DFT results

ordered Sc2In0.5Al0.5 [P-6m2] by HSE → ΔEf -0.42 eV/atom
calcium lead tin telluride CaPbSn2Te4 [P2/m] by GW (G₀W₀@HSE06) → calculated electronic band gap 0.83 eV
molybdenum zinc indium carbide Mo4ZnInC2 [P-6m2] by GGA-PBEsol → ΔEf -0.06 eV/atom
zinc mercury tungsten oxide Zn3HgW2O8 [P1] by GGA-PBEsol → average high-frequency dielectric constant 7.188, static refractive index n(0) averaged over directions 2.681
LaRu2Si2N [I4/mmm] by r2SCAN+SOC → average volume per atom 16.0 Å³ per atom
GeSi4C [Cm] by GFN1-xTB (tight binding) → density of states within about 0.4 eV of the Fermi energy 0.142 states/eV per atom
barium cadmium silver silicide BaCd2AgSi [I4mm] by WC → ΔEf -0.33 eV/atom
Ba2Li2CoO2Se2 [I4/mmm] by r²SCAN (remark: doubtful: the cell isn't fully relaxed) → average volume per atom 19.2 Å³ per atom
InAl3P2Sb2 [Cm] by r²SCAN → softest optical mode frequency at q = 0 (negative if unstable) 49.18 1/cm
Zn4Si [Im-3m], on the lattice of Au4Si by AM05 → calculated electronic band gap 0.00 eV
Ru-Pb compound RuPb2 [I4/mcm] by GGA-PBEsol → density of states within about 0.2 eV of the Fermi energy 0.883 states/eV per atom
rubidium gold copper selenide Rb2AuCuSe2 [C2/m], uniaxially strained by -1% along [001] by r²SCAN → softest optical mode frequency at q = 0 (negative if unstable) 26.33 1/cm, average high-frequency dielectric constant 4.480, static refractive index n(0) averaged over directions 2.117
Pb4GeS4Se [R3m] by r²SCAN → softest optical mode frequency at q = 0 (negative if unstable) -56.03 1/cm
Mg2ZnCdPt2O8 [Imm2], uniaxially strained by -1% along [010] by GGA-PBEsol (remark: without LO-TO splitting) → highest-frequency Γ mode without LO–TO splitting 674 1/cm
B8 aluminium arsenide by GGA-PBEsol → unit-cell parameter a 3.737 angstrom, lattice parameter c 5.974 angstrom, theoretical density 4.684 g/cc, mean nearest-neighbour distance 2.624 angstrom [measured: AlAs (phase not stated): density 3760 kg/m³ (4 K)]
Li-Ce-Bi compound Li3CeBi2 [P-3m1], -1.5% (10-10) biaxial strain by GGA-PBEsol → net magnetization 0.16 μB/atom